{"compound": "PdTa₂", "space_group": "P4/nmm", "method": "PBEsol", "remark": "without LO-TO splitting", "highest Γ-point phonon frequency [1/cm]": 191}
{"compound": "Ca2Pt3Si", "space_group": "R-3m", "method": "HSE06", "remark": "without LO-TO splitting", "highest Γ-point phonon frequency [1/cm]": 262}